## AlP (R-3)
r2SCAN meta-GGA results
calculated bandgap: 2.07 eV
experiment: AlP (zincblende, F-43m): band gap 2.45 eV (298 K, indirect)

## Cr3Be3C (Fd-3m)
r2SCAN meta-GGA results
calculated bandgap: 0.00 eV

## Ag15 Ge2 N32 P15 (P1)
r2SCANh results
calculated bandgap: 2.76 eV

## Ga23 In8 Ir1 O48 (P1)
HSE06 hybrid DFT results
calculated bandgap: 1.84 eV